clean (001)-oriented monoclinic HfO2 surface, F atom (bonded to 2 Hf of the surface; one of 2 alike) of reacted XeF2 (split into Xe (on Hf) and 2 × F (on Hf)), surface coverage 0.95 nm⁻² | r²SCAN ΔSCF on r²SCAN+rVV10 geometries (remark: not checked against measurements; the surface is metastable, as it has a lower form; other products may be lower) | ΔBE(F 1s) vs. F bonded to Xe in XeF2(g): -1.00 eV | initial-state term of ΔEB(F 1s) relative to F attached to Xe in XeF2 gas: -0.06 eV | final-state relaxation contribution to the F 1s chemical shift from fluorine bonded to xenon in the free XeF2 molecule: -0.94 eV